AgTlInAlF6 in F-43m / DFT-PBEsol (remark: doubtful: the cell and its end members may not have kept one structure) / energy of mixing from AgTl2AlF6 and AgIn2AlF6 in the Fm-3m structure -0.077 meV/atom